DFT results

r²SCAN gives GaNiCoSc (F-43m) a mean Bader charge (Sc) of 1.48 e, a mean Bader charge (Co) of -0.52 e, a mean Bader charge (Ni) of -0.78 e and a mean Bader charge (Ga) of -0.17 e.